First-principles data

compound; system; theory; remark; result
clean GaAs(110) slab; "surface Ga atom (bonded to 3 As, and to O of the adsorbate; 0.5 Å below the adsorbate-free surface's top heavy atom) beside intact adsorbed HCOOH, 0.74 nm⁻² coverage"; PBEsol ΔSCF on r2SCAN+rVV10 geometries; "its lab check passed, but had no case like this; its calibration, in a metal, may not carry over"; Ga 2p3/2 binding energy (referenced to the vacuum level of the adsorbate-free surface, calibrated to one measured line) 1121.86 eV
Ge(100)-(2×1) with H-Ge-Ge-H surface dimers; reaction Ge-H* + WF6 → Ge-F* + WHF5 (ligand's swap with surface hydrogen), surface supercell of 1.28 nm²; transition-state theory on HSE06-D3(BJ)//r2SCAN+rVV10; "not checked against measurements; a higher saddle may lie on the way; the products lie above the transition state"; "common logarithm of the rate constant in s⁻¹ for the adsorbed reactant to cross the barrier at 300 °C 2.7; common logarithm of the rate constant in s⁻¹ for the adsorbed reactant to cross the barrier at 400 °C 4.0"